Calculated properties

## 4H-silicon carbide, Al_{C} center, C site with quasi-cubic stacking, spin magnetic moments of 1 μB in the +2 charge state and 2 μB in the +1 charge state, with the +1 state in a metastable atomic configuration
HSE06 + one-dimensional multiphonon theory results
remark: the same atoms are lower as another defect; the spin is unsure; a lower electronic state was found; the carrier changes its orbital on the way; from an extrapolated curve; other routes probably dominate; such values missed their lab check badly, and real capture can be far faster
direct multiphonon capture cross-section at 300 K (hole capture at charge +1): 9.3e-19 cm²
direct multiphonon capture cross-section at 150 K (hole capture at charge +1): 1.8e-19 cm²
direct multiphonon capture cross-section at 450 K (hole capture at charge +1): 1.8e-18 cm²
direct multiphonon capture coefficient at 300 K (hole capture at charge +1): 8.5e-12 cm³/s
activation energy of the capture cross-section near 300 K (hole capture at charge +1): 0.05 eV

## monoclinic hafnia (No. 14), V_{O}–Lu_{Hf} complex, O site with Hf coordination number 3 and average bond distance 2.08 Å, supercell moment 0 μB for charge -1, 1 μB for charge -2
r2SCAN + one-dimensional multiphonon theory with HSE06 coupling results
remark: the pair isn't bound at some charges; one charge would lose its carrier to a band; such values missed their lab check badly, and real capture can be far faster
direct multiphonon capture cross-section at 300 K (electron capture at charge -1): 4.7e-21 cm²